anatase TiO2 (I41/amd), H_i–N_O center, charge +1, spin 1/2, about Cs symmetry, nucleus: H with 1 N at 1.03 Å, part of the defect, 1.03 Å from the atom with the most spin | HSE06 (remark: this charge is never the stable one) | isotropic hyperfine constant a of the ¹H nucleus -52.0 MHz | axial component b of the ¹H hyperfine tensor (with A∥ = a + 2b) 26.3 MHz | spin density integrated over the atom's Voronoi cell 0.052 electrons | PAW-sphere s spin population of the atom -0.013 electrons | p-orbital spin population in the atom's PAW sphere 0.007 electrons
SiH3I* ⟶ SiH3* + I* at the Ni-terminated (100) facet of δ-phase Ni2Si (lattice constants b < a < c) | rev-vdW-DF2 (remark: this method missed its lab check; it probably has a faster way to split) | forward activation barrier from the adsorbed reactant 0.32 eV | transition-state energy relative to the gas-phase reactant -1.99 eV
amorphous SiO2 with 4.1 OH per nm², reaction O-[C4H12NSi]* + Ru(EtCp)(NC4H4) → O-Ru(NC4H4)* + [C4H12NSi]EtCp (Ru(EtCp)(NC4H4) = (ethylcyclopentadienyl)(pyrrolyl)ruthenium) at a full inhibitor layer of bis(dimethylamino)dimethylsilane (bound by SiMe2(NMe2)2 + H* → SiC4H12N* + C2H7N; 2.1 per nm²), less one molecule per cell,, 1.45 nm² cell, gas at 10 Pa | transition-state theory on HSE06-D3(BJ)//r2SCAN+rVV10 (remark: not checked against measurements; from a constrained structure, not a true saddle; one patch of a glass that a learned potential made; the final products' energy is unknown; the reference layer relaxed to a lower form; the slab has a lower form; with estimated vibrations) | log10 of the site-normalised net rate (s⁻¹) at 150 °C, parallel reactions not considered -51.7 | log10 of the site-normalised net rate (s⁻¹) at 250 °C, parallel reactions not considered -42.1 | log10 of the site-normalised net rate (s⁻¹) at 350 °C, parallel reactions not considered -35.7
gas-phase EI fragmentation pathway SiHBrI + e⁻ → SiHBr + I⁺ + 2e⁻ | ωB97M-V//ωB97X-D3(BJ) (remark: not checked against measurements) | thermochemical onset at 0 K 12.03 eV
ZnInGaO4 (R3m), Hf_Zn, ordered model, charge +2, no free-carrier scattering, 1e20 defects/cm³, averaged over directions | r2SCAN + T-matrix and Boltzmann transport (remark: this method missed its lab check on dopants that give free carriers; the defect's scattering is probably a little low; the real, disordered material conducts heat much less well) | lattice contribution to thermal conductivity at 300 K including boundary scattering with L_b = 20 nm 4.90 W/m·K | lattice contribution to thermal conductivity at 300 K including boundary scattering with L_b = 100 nm 8.07 W/m·K | lattice contribution to thermal conductivity at 300 K including boundary scattering with L_b = 1000 nm 13.3 W/m·K
the gas-phase ion-pair formation e⁻ + HfFCl3 → HfFCl2⁺ + Cl⁻ + e⁻ | ωB97M-V//ωB97X-D3(BJ) (remark: not checked against measurements) | thermochemical onset at 0 K 9.53 eV
dimerized Si(100) (2×1) with a monolayer of F, one on each dimer atom, reacted InMe3 (split into C2H6FIn (with F from the slab, with no bond to the surface) and CH3 (on Si)), coverage 0.85 per nm² | r2SCAN on r2SCAN+rVV10 geometries (remark: other products may be lower) | vacuum-level shift upon adsorption (vs. the adsorbate-free surface) -1.25 eV
RuO4 adsorbate on the clean (110) face of rutile-structured SnO2, coverage 0.78 per nm², intact | r2SCAN+rVV10 | Q_Bader(adsorbate), net -0.16 e | vacuum level shift upon adsorption -0.56 eV